Simulation summary

[SCAN] WSTe (P-3m1), P-3m1 order with 15% unlike pairs (remark: doubtful: it includes the strain energy of another functional's geometry): relative energy vs. the P-3m1 ordering with 10% heteroatomic pairs = 3.659 meV/atom